Simulation summary

compound & space group & theory & result \\
\hline
MgCdSeS & P1 & DFT-r2SCAN & average distance between Se and its 4 nearest neighbours 2.633 angstrom \\
ordered Cd₀.₅Hg₀.₂₅Zn₀.₂₅Te₀.₂₅Se₀.₅S₀.₂₅ & Pm & DFT-HSE06 & average distance between Se and its 4 nearest neighbours 2.639 angstrom; average distance between Te and its 4 nearest neighbours 2.758 angstrom \\
LiCuGa2Se2S2 & C2 & DFT-HSE06 & average distance between Se and its 4 nearest neighbours 2.444 angstrom; average distance between S and its 4 nearest neighbours 2.340 angstrom \\
ordered Sc₂Te₀.₅Se₂.₅ & C2 & DFT-HSE06 & average distance between Se and its 4 nearest neighbours 2.719 angstrom; average distance between Te and its 4 nearest neighbours 2.865 angstrom \\
ordered Mg₀.₂₅Hg₀.₂₅Zn₀.₅Te₀.₅Se₀.₅ & C2 & DFT-r2SCAN & average distance between Se and its 4 nearest neighbours 2.559 angstrom; average distance between Te and its 4 nearest neighbours 2.722 angstrom \\
Cd6 Se5 Te1 & Cm & DFT-HSE06 & average distance between Se and its 4 nearest neighbours 2.671 angstrom; average distance between Te and its 4 nearest neighbours 2.796 angstrom \\
Se3 Y2 & C2/m & DFT-r2SCAN & average distance between Se and its 4 nearest neighbours 2.866 angstrom \\
ordered Ag₂ZnSiSe₂.₅S₁.₅ & P1 & DFT-PBEsol & average distance between Se and its 4 nearest neighbours 2.498 angstrom \\